Calculated properties

Compound; Case; Method; Remark; Free-surface segregation energy, ΔE_seg^FS, relative to interstitial solute in bulk Cu, for the lowest-energy site on either fracture surface (negative = segregation favored) [eV]
H at the Σ5 (210)[001] symmetric tilt grain boundary in fcc Cu; one solute atom per 0.86 nm²; DFT-r2SCAN; not checked against measurements; -0.71